Zr2CS2 in I4/mmm
functional: DFT-PBE
calculated band gap Eg: 0.00 eV

MgZnGeO4 in Imma, under uniaxial strain of +1% in the [100] direction
functional: DFT-PBEsol
distance from oxygen to the furthest atom in its first coordination sphere: 2.146 Å
average transverse strain: -0.280 %

Mo3ReS8 in Pmm2, under uniaxial strain of -3% in the [100] direction
functional: optB88-vdW
electronic DOS in a window of about ±0.4 eV centered on the Fermi energy: 0.216 states/eV per atom

Fe2Co3Ni3 in P-4m2
functional: MEAM (force field)
remark: without LO-TO splitting
top zone-centre optical mode: 301 1/cm

Hf3Ti2MoN6 in Pm, -2.4% equibiaxial strain in (010), other strain components zero
functional: MACE-MPA-0 (machine-learned potential)
energy relative to the unstrained structure: 23.41 meV per atom
direction-averaged in-plane stress σip (positive for tension): -15.61 GPa

Al3P2As in P3m1, under uniaxial strain of -3.6% in the [0001] direction
functional: HSE06@PBE
calculated minimum vertical band gap: 2.860 eV

HgBe3S3Se in P3m1
functional: DFT-PBE
modulus of rigidity (Hill average): 32.86 GPa
polycrystalline Young's modulus (Hill): 85.64 GPa
elastic constant C11: 118.2 GPa
elastic constant C12: 43.34 GPa
elastic constant C13: 39.04 GPa

pyrochlore Cd2Ta2O7
functional: r²SCAN0
calculated band gap Eg: 4.72 eV
experiment: band gap 3.35 eV

NiCu2Be in P4/mmm, on the lattice of NiCu2Zn
functional: DFT (r2SCAN)
calculated band gap Eg: 0.00 eV

CoC2N2S2, two-dimensional crystal
functional: hybrid DFT (HSE06)
max. atomic spin moment ms: 0.840 μB

Mg3SSe2 in Imm2
functional: SCAN
remark: doubtful
harmonic mean of the directional hole effective masses: 1.054 mₑ

GeSi5 in Pmma, under uniaxial strain of -2.4% in the [010] direction
functional: GLLB-SC
harmonic mean of the directional hole effective masses: 0.219 mₑ

CdZn2Se3 in P3m1, +0.5% uniaxial strain along [11-20]
functional: PET-MAD-S 1.6 (machine-learned potential)
atomic volume: 24.8 Å³/atom

ordered AlP0.25As0.5Sb0.25 in Pm
functional: DFT-PBE
atomic volume: 24.3 Å³/atom

ordered Al0.2Sc0.4In0.4N in R3m
functional: PET-OMAD-S+D3(BJ) (machine-learned potential)
lowest zone-centre optic mode frequency (negative when imaginary): 87.89 1/cm

ordered InP0.5As0.5 in R3m, (0001) biaxial strain, ε = -1.2%
functional: DFT-PBE
ε⊥ (normal to the (0001) plane): 0.680 %